First-principles data

At the DFT-r2SCAN level, oxygen vacancy occupied by one hydrogen atom in low-density amorphous InGaZnO4 (ρ = 4.75 g/cm³) (charge 0, with H bonded to Ga at 1.57 Å, In at 2.17 Å, and 2.54 Å from the nearest O) (remark: a learned potential made the glass) shows a Bader charge of the hydrogen atom of -0.41 e.